r²SCAN predicts that TaSnSe2 [#187] (-2.25% uniaxial strain along [1-100]) (remark: without LO-TO splitting) has a highest zone-center phonon of 282 cm-1.
PET-OMat-S (machine-learned potential) gives KAlC2O6 [#148] (remark: without LO-TO splitting) a highest zone-center phonon of 1410 cm-1.
r²SCAN predicts that CdPbGeO4 [#26] (on the lattice of CdSnGeO4) (remark: without LO-TO splitting) has a highest zone-center phonon of 584 cm-1.
r²SCAN gives AgLiIn2Se4 [#82] (on the lattice of NaLiIn2Se4) (remark: without LO-TO splitting) a highest zone-center phonon of 268 cm-1.
HSE gives InAl3N3As [#6] (remark: without LO-TO splitting) a highest zone-center phonon of 726 cm-1.
PET-OMat-S (machine-learned potential) predicts that Zn3Se2Te [#156] (remark: without LO-TO splitting) has a highest zone-center phonon of 215 cm-1.
HSE06+D3(BJ) predicts that BiSbS2F2 [Pmn21] (remark: without LO-TO splitting) has a highest zone-center phonon of 364 cm-1.
r²SCAN predicts that Ni5Ag [#123] (remark: without LO-TO splitting) has a highest zone-center phonon of 286 cm-1.